Simulation summary

r²SCAN gives a Ga atom (bonded to 5 O; 3.40 Å from the defect) at an O vacancy (charge +2; the missing O was bonded to 2 In and 2 Zn; nearest metals In at 2.4 Å, Zn at 2.4 Å, Zn at 2.5 Å, In at 2.7 Å and Ga at 3.4 Å) in InGaZnO4 (amorphous, low density, 5.24 g/cm³) (remark: not checked against measurements; a learned potential made the glass; without the cell's charged background, about 0.2 eV higher per unit of positive charge; with the core hole its sign may differ) an initial-state ΔBE(Ga 1s) vs. the Ga mean in the defect-free film of 0.59 eV and a Ga 1s binding energy shift in the initial-state approximation, relative to the same atom without the defect of 0.01 eV.